WGe2 (I4/mmm) by HSE06 => density of states N(E) averaged over approximately E$_{F}$ ± 0.4 eV 0.147 states/eV per atom
In$_{2}$GaTe$_{2}$Se (I4mm), neutral tellurium vacancy defect (next to 4 Ga and 2 In), supercell size: 30 atoms by HSE06 => density of states N(E) averaged over approximately E$_{F}$ ± 0.4 eV 0.271 states/eV per atom
SnMoSe4 (Cm), neutral Se vacancy (next to 2 Mo and 1 Sn), 36-atom cell by LDA => density of states N(E) averaged over approximately E$_{F}$ ± 0.4 eV 0.454 states/eV per atom
Hf$_{7}$TiC$_{8}$ (hafnium titanium carbide) (P4/mmm), neutral interstitial oxygen atom, supercell size: 32 atoms by rev-vdW-DF2+U (remark: doubtful: the average over energy may be far from the value at the Fermi level itself, and can even change the other way) => density of states N(E) averaged over approximately E$_{F}$ ± 0.4 eV 0.135 states/eV per atom
CoRh3Ni4Cu6 (Pm) by PBEsol => density of states N(E) averaged over approximately E$_{F}$ ± 0.4 eV 1.024 states/eV per atom, spin polarization ratio near the Fermi energy -37.36 %, max. atomic spin moment m$_{s}$ 1.544 μ_B, excess enthalpy over a mechanical mixture of R-3m Co$_{2}$Ni$_{2}$Cu$_{3}$ and R-3m Rh$_{2}$Ni$_{2}$Cu$_{3}$ 3.084 meV per atom
intermetallic PtCu$_{3}$Al$_{4}$ (Im-3m) by HSE12s => density of states N(E) averaged over approximately E$_{F}$ ± 0.4 eV 0.175 states/eV per atom
intermetallic LaAg$_{2}$Sn$_{2}$ (I4/mmm), neutral tin vacancy defect, supercell size: 25 atoms by HISS => density of states N(E) averaged over approximately E$_{F}$ ± 0.4 eV 0.285 states/eV per atom
intermetallic HfZrCr$_{4}$ (F-43m) by r2SCAN-L => density of states N(E) averaged over approximately E$_{F}$ ± 0.4 eV 0.798 states/eV per atom